hydroxylated monoclinic ZrO2(-111), with 4.5 bridging OH per nm², surface Zr atom (bonded to 6 O, and to As of the adsorbate; 1.6 Å below the adsorbate-free surface's top heavy atom) beside intact adsorbed AsH3, coverage 0.75 per nm²; PBEsol ΔSCF on r2SCAN+rVV10 geometries (remark: its lab check passed, but had no case like this; less sure for a transition metal in a compound); core-level Zr 3d5/2 binding-energy shift (relative to the substrate's own line) -0.24 eV